CsNaHgTe2 (space group C2/m)
functional: HISS
calculated width of the largest electronic gap close to EF: 2.773 eV
calculated gap between the highest occupied and lowest unoccupied levels: 2.773 eV

Zn5S2SeTe2 (space group R3m, #160)
functional: GGA-PBEsol
calculated width of the largest electronic gap close to EF: 0.327 eV
calculated gap between the highest occupied and lowest unoccupied levels: 0.327 eV